Au1 Mg1 N1 in F-43m
functional: PBE
formation energy: 0.37 eV per atom